Computed values

When the (11-20) surface of PtSeTe (P3m1) (3.9 Å film) is calculated with PBEsol, the mean distance to the nearest neighbour is 2.429 Å, the distance between the film's outermost nuclei is 2.942 Å and the shortest distance between two atoms is 2.356 Å.
We ran SevenNet-0+D3(BJ) (machine-learned potential) on SiCO4 (C2221) (remark: without LO-TO splitting) and found that its top optical phonon is 1141 cm⁻¹.
When Ni substituting for Ru in FeSi-type RuSi (1/32 substitution) is calculated with r²SCAN, the substitution energy is 0.7 eV.
When As substituting for Si (site 2 of 3) in Ge7Si3 (Cm) (1 in 9) is calculated with PBE, the lattice constant a is 6.997 Å, the lattice constant b is 4.037 Å, the lattice constant c is 16.52 Å, the mean distance from the doped site to its 4 nearest neighbours is 2.529 Å and the change in volume per atom is 1.352 %.